{"formula": "PdAu₆In", "sg": "Amm2", "xc": "r2SCAN", "closest Au–Au contact distance [Å]": 2.83, "minimum palladium–indium bond distance d_min [Å]": 2.87}
{"formula": "Ba₂AgGa₄Sn₃", "sg": "P4̄m2", "xc": "r2SCAN", "minimum gallium–tin bond distance d_min [Å]": 2.74, "minimum silver–gallium bond distance d_min [Å]": 2.79, "minimum barium–silver bond distance d_min [Å]": 3.66}
{"formula": "NaHg2InBr4", "sg": "P1", "xc": "r²SCAN+rVV10", "minimum indium–bromine bond distance d_min [Å]": 2.51, "minimum sodium–bromine bond distance d_min [Å]": 2.87, "minimum sodium–mercury bond distance d_min [Å]": 3.12}
{"formula": "Y₂W₄Zn₃C₃", "sg": "C2/c", "xc": "r2SCAN", "minimum tungsten–carbon bond distance d_min [Å]": 2.07, "minimum yttrium–carbon bond distance d_min [Å]": 2.47, "closest Zn–Zn contact distance [Å]": 2.72}
{"formula": "Mg₆GaBi", "sg": "Amm2", "xc": "r2SCAN", "closest Mg–Mg contact distance [Å]": 3.06, "minimum magnesium–gallium bond distance d_min [Å]": 3.12, "minimum magnesium–bismuth bond distance d_min [Å]": 3.16}
{"formula": "Ca₃TlN", "sg": "Pm3̄m", "xc": "r2SCAN", "minimum calcium–nitrogen bond distance d_min [Å]": 2.46, "minimum calcium–thallium bond distance d_min [Å]": 3.48}
{"formula": "NaH₃As₂O₇", "sg": "C2/m", "xc": "r2SCAN", "minimum hydrogen–oxygen bond distance d_min [Å]": 0.97, "minimum arsenic–oxygen bond distance d_min [Å]": 1.62, "minimum sodium–oxygen bond distance d_min [Å]": 2.29}
{"formula": "C19H15BrN2O", "sg": "P-1", "xc": "r²SCAN+rVV10", "minimum hydrogen–nitrogen bond distance d_min [Å]": 1.01, "minimum hydrogen–oxygen bond distance d_min [Å]": 1.04, "minimum carbon–hydrogen bond distance d_min [Å]": 1.08, "minimum carbon–nitrogen bond distance d_min [Å]": 1.30, "minimum carbon–oxygen bond distance d_min [Å]": 1.34, "closest C–C contact distance [Å]": 1.38}